First-principles data

Calculations on arsenic at a substitutional site paired with arsenic at a substitutional site in diamond-cubic Ge in Fd-3m (in its lowest form at each charge) with HSE06 hybrid DFT (remark: the pair may not be bound) yield a double donor level (2+/+) above Ev of 0.25 eV, a pressure coefficient of the (+2/+1) transition level relative to the valence band maximum of 8 meV/GPa and a ∂(E_CBM − ε(+2/+1))/∂P of 42 meV/GPa. With DD-PBE0 on r²SCAN geometries, we obtain for an extra Pt atom in organosilicate glass (SiCOH) with CH2 as a quarter of its bridges (mean over cells' lowest sites) (remark: not checked against measurements; the glass is a bond-switching model) a double donor level (2+/+) above Ev of 2.07 eV, a donor level (+/0) above Ev of 2.58 eV and an acceptor level (0/-) above Ev of 6.62 eV. With r2SCAN meta-GGA, we obtain for silicon-site boron paired with silicon-site aluminum in 4H-SiC in P63mc (in its lowest form at each charge) (remark: not checked against measurements) an acceptor level (0/-) above Ev of 0.29 eV, a pressure coefficient of the (0/-1) transition level relative to the valence band maximum of 6 meV/GPa and a ∂(E_CBM − ε(0/-1))/∂P of -4 meV/GPa. With HSE06 hybrid DFT, we obtain for isolated chlorine adatom on an unsupported 2H-WTe2 monolayer (remark: such values missed their lab check) a donor level (+/0) above Ev of 0.34 eV, a donor level (+/0) below Ec of 1.19 eV, an ε(+1/0) vs. vacuum of -4.66 eV, an acceptor level (0/-) above Ev of 0.45 eV, an acceptor level (0/-) below Ec of 1.07 eV and an ε(0/-1) vs. vacuum of -4.54 eV. Calculations on a vacant zinc site paired with a gallium antisite on the zinc site in Ga1 In1 O4 Zn1 in P2/m (with its cations ordered, net spin 1 μB at charge 0 and 0 μB at charge -1) with DD-r²SCAN (remark: one charge is never the lowest (negative U)) yield an acceptor level (0/-) above Ev of 1.50 eV and an acceptor level (0/-) below Ec of 2.58 eV. With DD-RSH-CAM, we obtain for ruthenium in an interstitial position in Al8 As7 Sb1 in F-43m (an ordered alloy) (remark: a lower state may be missing; less sure for a partly filled d or f shell; a charge may not be stable; this method missed its lab check) a double donor level (2+/+) above Ev of 0.26 eV and a double donor level (2+/+) below Ec of 1.53 eV. Calculations on aluminum-site zirconium paired with aluminum-site hafnium in alpha-Al2O3 in R-3c (in its lowest form at each charge) with r2SCAN meta-GGA (remark: its two charges lie on unlike sites or axes; not checked against measurements) yield an acceptor level (0/-) above Ev of 5.97 eV, a pressure coefficient of the (0/-1) transition level relative to the valence band maximum of 22 meV/GPa and a ∂(E_CBM − ε(0/-1))/∂P of 28 meV/GPa. Calculations on a vacant antimony site paired with antimony-site silicon in zincblende GaSb in F-43m (in its lowest form at each charge) with r2SCAN meta-GGA (remark: one charge would lose its carrier to a band; not checked against measurements) yield a transition level (2+/0) above Ev of -0.17 eV, a pressure coefficient of the (+2/0) transition level relative to the valence band maximum of -133 meV/GPa and a ∂(E_CBM − ε(+2/0))/∂P of 274 meV/GPa. With DD-r²SCAN, we obtain for lanthanum-site carbon in hexagonal La2O3 in P-3m1 (net spin 0 μB at charge -1 and 1 μB at charge -2, in a metastable form at charge -1) (remark: it has rearranged away from the named sites; one charge is never the lowest (negative U); the same atoms are lower as another defect) a double acceptor level (-/2-) above Ev of 4.83 eV and a double acceptor level (-/2-) below Ec of 1.20 eV. Calculations on an adatom of Ga on free-standing monolayer 2H-MoTe2 with r²SCAN+rVV10 + spin-orbit coupling (remark: such values missed their lab check) yield a donor level (+/0) above Ev of 0.70 eV, a donor level (+/0) below Ec of 0.34 eV, an ε(+1/0) vs. vacuum of -4.24 eV, an acceptor level (0/-) above Ev of 1.24 eV, an acceptor level (0/-) below Ec of -0.20 eV and an ε(0/-1) vs. vacuum of -3.71 eV. Calculations on zirconium-site rhodium in Hf1 O4 Zr1 in Cmmm with HSE06 hybrid DFT (remark: less sure for a partly filled d or f shell; an unsure finite-size correction; the host's gap may be too narrow) yield a transition level (3-/5-) above Ev of 4.99 eV and a transition level (3-/5-) below Ec of 0.37 eV. With HSE06 hybrid DFT, we obtain for oxygen in an interstitial position paired with fluorine in an interstitial position in diamond cubic Si (net spin 0 μB at charge +1 and 1 μB at charge 0) (remark: one charge is never the lowest (negative U)) a donor level (+/0) above Ev of 1.06 eV and a donor level (+/0) below Ec of 0.08 eV. Calculations on molybdenum-site bismuth in 2H-MoSe2 with r²SCAN+rVV10 with HSE06 band edges (remark: spin-orbit coupling matters here, and is left out; a charge may not be stable; this method missed its lab check) yield a donor level (+/0) above Ev of 0.09 eV and a donor level (+/0) below Ec of 1.30 eV. Calculations on a vacancy of Ge in alpha-quartz GeO2 in P3121 (net spin 0 μB at charge 0 and 1 μB at charge -1, in a metastable form at charge 0) with DD-r²SCAN (remark: it has rearranged away from the named sites; one charge is never the lowest (negative U)) yield an acceptor level (0/-) above Ev of 4.29 eV and an acceptor level (0/-) below Ec of 3.54 eV. With HISS, we obtain for N on O's site next to a vacancy of Ga in β-Ga2O3 in C2/m (on the Ga site with 4 O neighbours at a mean 1.84 Å and the O site with 3 Ga neighbours at a mean 1.87 Å, net spin 1 μB at charge +1 and 2 μB at charge 0, in a metastable form at charge +1) (remark: it has rearranged away from the named sites; the same atoms are lower as another defect; one charge is never the lowest (negative U); this method missed its lab check) a donor level (+/0) above Ev of 3.35 eV and a donor level (+/0) below Ec of 2.04 eV. Calculations on oxygen in an interstitial position in 2H-AlN (net spin 1 μB at charge -1 and 0 μB at charge -2, in a metastable form at charge -2) with HSE06 hybrid DFT (remark: one charge is never the lowest (negative U)) yield a double acceptor level (-/2-) above Ev of 3.05 eV and a double acceptor level (-/2-) below Ec of 2.55 eV.